r2SCAN predicts that RhIrAl2 (P4/mmm, no. 123) has a volume of 13.3 Å³/atom. HSE06 gives Cu4SiAs2P6 (C2/c, no. 15) a calculated least direct gap of 1.80 eV, a density of 4.55 g/cm³ and an energy above competing phases of 26 meV/atom.